Crystal & Case & Method & Remark & Result \\
\hline
Si(111), with one H on each top Si atom & etch step (*Si)SiH(OH)2 + HCl(g) → *SiH + SiHCl(OH)2(g) (HCl breaking the last Si-Si back bond), 1.15 nm² cell & transition-state theory on HSE06-D3(BJ)//r2SCAN+rVV10 with a CCSD(T) cluster correction & r2SCAN+rVV10 missed its lab check on barriers & log10 reaction rate (s⁻¹ per free site, from gas, 1 Torr, 25 °C) -19.3; log10 reaction rate (s⁻¹ per free site, from gas, 1 Torr, 250 °C) -10.2; log10 reaction rate (s⁻¹ per free site, from gas, 1 Torr, 600 °C) -5.3; log10 of the rate constant in s⁻¹ for passage from the adsorbed state through the TS at 25 °C -13.8; log10 of the rate constant in s⁻¹ for passage from the adsorbed state through the TS at 250 °C -3.1 \\
SiO2(101) surface in the α-cristobalite phase with a silanol number of 4.9 OH/nm² (single silanols) & etch step (*O)3Si(CH3) + H(g) → (*O)3Si(CH2•) + H2(g) (H• taking H), computational cell spanning 1.63 nm² in the surface plane & transition-state theory on rev-vdW-DF2//r2SCAN+rVV10 & r2SCAN+rVV10 missed its lab check on barriers; semilocal DFT tends to lower or remove radicals' barriers & log10 reaction rate (s⁻¹ per free site, from gas, 1 Torr, 25 °C) 4.1; log10 reaction rate (s⁻¹ per free site, from gas, 1 Torr, 250 °C) 4.7; log10 reaction rate (s⁻¹ per free site, from gas, 1 Torr, 600 °C) 5.0 \\